DFT results

r²SCAN predicts that Zr₃InC₂Bi [P2/m, #10] has a ΔEf of -0.7 eV per atom.